First-principles data

YBO3 (Pnma, #62) by r2SCAN meta-GGA -> E_f -3.33 eV per atom
In2SiS5 (P1, #1) by r2SCAN+rVV10 -> E_f -0.74 eV per atom
Al3O4(OH) (Cc) by r2SCAN meta-GGA -> mean atomic volume 7.8 Å^3/atom
SiBAsO6 (P1) by r2SCAN+rVV10 -> net magnetic moment μ 0.00 μB per atom
GeSb4S4 (P-3m1, #164) by r2SCAN+rVV10 -> calculated VBM–CBM gap 0.00 eV
strontium nickel oxide Sr10Ni5O19 (Immm, #71) by r2SCAN+U -> density 5.46 g/cm^3, ΔE vs. competing phases 25 meV atom⁻¹, total density of states (TDOS) at E_F 0.29 per eV per atom
gadolinium bismuth oxide GdBiO3 (R-3, #148) by r2SCAN meta-GGA -> net magnetic moment μ 0.00 μB per atom
CrSiTeO7 (P-1, #2) by r2SCAN+rVV10 -> mean atomic volume 11.1 Å^3/atom